First-principles data

WPt₄(110) slab (I4/m), 8.8 Å slab by r2SCAN meta-GGA -> density of states N(E) averaged over approximately EF ± 0.2 eV 0.795 states/eV per atom
ordered Sc₀.₄Ga₀.₂Al₀.₄N (R3m) by HSEsol -> calculated widest DOS gap near the Fermi level EF 2.156 eV, calculated E_gap (HOMO-LUMO) 2.156 eV